* Cs3Ag2NiCl9 (P-3m1): r²SCAN+U+rVV10 field gradient Vzz (Ag) -0.20 ×10²¹ V/m², field gradient's asymmetry (Ag) 0.00, field gradient Vzz (Ni) -0.10 ×10²¹ V/m², field gradient's asymmetry (Ni) 0.00, quadrupole coupling size (Ni) 0.384 MHz, highest NQR line (Ni) 0.192 MHz